DFT results

Task: estimate the LDA result for monoclinic Pb2HgS2Cl2 (C2/m, No. 12) (remark: doubtful: it includes the strain energy of another functional's geometry).
Answer: formation energy from the elements -0.74 eV per atom

Task: estimate the AM05 result for CoAuCu2In8 (I4/mmm) (remark: doubtful: it includes the strain energy of another functional's geometry).
Answer: formation energy from the elements 0.01 eV per atom